| Compound | Symmetry | Case | Method | Remark | Result |
|---|---|---|---|---|---|
| Ti3Te2 | I4/mmm | - | r²SCAN | - | largest atomic moment 0.97 μB; magnetisation 0.00 T; size of the spin polarisation at Fermi level 0.00 %; lead of parallel spins over the best other order -53 meV per magnetic atom |
| Cs2SiS3 | C2/m | (11-1) surface plane | r²SCAN | - | surface energy 0.15 J/m² |
| Sr4Ti4O11 | Amm2 | - | r²SCAN | the magnetic order is undecided | largest atomic moment 0.24 μB; magnetisation 0.09 T; size of the spin polarisation at Fermi level 62 %; lead of parallel spins over the best other order 0.0 meV per magnetic atom |
| C2H2N6 | P2_1/c | - | DD-r²SCANH | - | calculated band gap 5.90 eV |
| ZrCdZn2 | P4/mmm | (101) surface plane | r²SCAN | - | surface energy 1.50 J/m² |
| BiSb3Te3S3 | Cm | (40-1) surface plane | r²SCAN+rVV10 | - | surface energy 0.26 J/m² |
| chalcopyrite BeGeAs2 | - | - | r²SCAN | - | density 4.85 g/cm³; energy above competing phases -65 meV/atom; cohesive energy 3.59 eV/atom |
| Hf3O3N2 | Cmcm | (023) surface plane | r²SCAN | - | surface energy 1.29 J/m² |